trigonal ordered MgSe<sub>0.25</sub>Te<sub>0.75</sub> [P3m1, No. 156], (0001)-plane biaxial strain: +0.75% / GGA-PBE / strain normal to the (0001) plane: -0.647 %
orthorhombic WTiO<sub>5</sub> [Amm2, No. 38] / LDA / lattice constant a: 3.742 Å / lattice constant b: 3.780 Å / lattice constant c: 12.55 Å / density: 5.830 g/cm³ / mean distance to the nearest neighbour: 1.874 Å / shortest distance from O to its first shell of neighbours: 1.810 Å
BaTiTe2H2 [Pmm2] / SevenNet-0 (machine-learned potential) / volume: 21 Å³ per atom
tetragonal Al<sub>4</sub>CuPt [I422, No. 97] / GGA-PBE / energy of formation: -0.4 eV per atom